Q: What does DLPNO-CCSD(T)/CBS//B3LYP-D4 plus ωB97M-V/SMD solvation give for the aqueous cleavage of the Si-Si bond of Si(SiH3)2(OH)-SiH3 (a cluster model of silicon) by HF2⁻ (no further explicit waters, etchant at 1 mol/L, associative path) (remark: this method missed its lab check; the change with temperature is unreliable; with so few waters the separated reactants lie too high, so the etchant seems too reactive)?
A: The log10 of the Eyring rate per bond in s⁻¹ (80 °C, 1 mol/L of etchant) is 2.4.

Q: What does r²SCAN-D4//ωB97X-D3(BJ) give for the gas-phase dissociative ionization e⁻ + GaH2(SiMe3) → GaH2 + SiMe3⁺ + 2 e⁻ (remark: not checked against measurements)?
A: The thermochemical threshold energy at 0 K is 9.06 eV.

Task: estimate the RPBE//rev-vdW-DF2 result for the surface reaction Al(CH3)3I* + ScI2* ⟶ Al(CH3)2I* + Sc(CH3)I2* on the Al/Sc-terminated Al3Sc(111) slab (remark: this method puts whole depositions too far uphill; an adsorbate has partly split).
Answer: reaction energy (each species adsorbed separately) -0.37 eV

Q: What does rev-vdW-DF2 give for the transition state for diffusion of O into the Al-terminated θ-CuAl2(001) surface (the most weakly bound atom of an adsorbed layer of 9.6 O atoms/nm² (7 per cell), with the others left on the surface, between its most stable site up to 2.15 Å deep and that 2.15 to 5 Å deep) (remark: the layer reconstructs the surface, and other reconstructions may be lower; a whole plane shifted sideways, so it may depend on the slab's size)?
A: The height of O above the clean surface's top atoms is 0.70 Å, the distance from O to the nearest Al is 1.77 Å, the distance from O to the nearest Cu is 1.99 Å, the distance from O to the nearest other O of the layer is 3.01 Å and the Bader charge of O is -1.42 e.

Q: What does r²SCAN+rVV10 give for Si(100)-(2×1), with one H on each dimer atom, after adsorbing 0.8 HCl per nm² (1.18 nm² cell) (remark: a rebuilt layer, which a real surface needn't reach; from a provisional projection)?
A: The mean ICOHP of the intact back bonds to Si before the modification (surface Si bonded to 1 Cl of the added atoms) is -5.35 eV and the mean ICOHP of the intact back bonds to Si after the modification (surface Si bonded to 1 Cl of the added atoms) is -5.32 eV.

Task: estimate the rev-vdW-DF2 result for the reaction CHCHNH* → CHCHN* + H* on Al/Ni-terminated NiAl(110).
Answer: N-H distance in the transition state (breaking bond) 1.51 Å, magnitude of the transition state's imaginary frequency (rigid slab) 1087 cm-1, net Bader charge on the adsorbate in the transition state -1.67 e and zero-point correction to the forward barrier -0.19 eV

Task: estimate the harmonic transition-state theory on r²SCAN+rVV10//rev-vdW-DF2 result for the reaction CNH* → CN* + H* on N-terminated ε-TaN(10-11) (remark: the same calculation in rev-vdW-DF2 missed its lab check on barriers; a much lower path may exist).
Answer: log10 of the forward rate constant in s⁻¹ (200 °C) 2.4, log10 of the forward rate constant in s⁻¹ (300 °C) 4.4, log10 of the forward rate constant in s⁻¹ (400 °C) 5.8 and log10 of the backward rate constant in s⁻¹ (300 °C, per site at unit coverages) -2.9

Q: What does DFT-PBEsol give for the (4 3 -1) face of molybdenum disilicide (C11b structure, unreconstructed, vicinal to (110), third lowest-energy edge termination in PBEsol at midway chemical potentials, whose least coordinated atom is Mo with 5 neighbours, with 1 fewer Si atom per period than the crystal and its terraces would have) (remark: not checked against measurements)?
A: The work function is 3.96 eV.

Q: What does RPBE//rev-vdW-DF2 give for the reaction ZrCl4* + SiH3* → ZrCl3* + SiH3Cl* on Si-terminated ZrSi2(021) (axes c < a < b) (remark: this method puts whole depositions too far uphill)?
A: The reaction energy (each species adsorbed separately) is 0.52 eV.

Q: What does PBE0-D3(BJ)//ωB97X-D3(BJ) give for gaseous TeCl(NHMe) (name: chloro(methylamido)tellurium) (remark: not checked against measurements)?
A: The vertical ionization energy is 8.35 eV, the adiabatic ionization energy is 8.01 eV, the vertical electron affinity is 0.23 eV, the adiabatic electron affinity is 1.47 eV and the anion vertical detachment energy is 2.88 eV.

Q: What does ωB97X-D3(BJ) give for gaseous BCl3(PMe3)⁺ (doublet, in loosely held pieces, cation of: trichloro(trimethylphosphine)boron)?
A: The zero-point energy is 3.311 eV.

Q: What does ωB97M-V//r²SCAN+rVV10 give for the ligand transfer O* + SO2Cl2 → O-SO2Cl* + Cl*, which hands Cl to a top Hf atom (originally bonded to 6 O) on bare monoclinic HfO2(-111) (1.31 nm² cell) (remark: not checked against measurements; the ligand ends on another atom)?
A: The reaction energy (from the separated reactants to the product) is -2.73 eV and the reaction energy (from the separated reactants to the product, at the best site found) is -3.66 eV.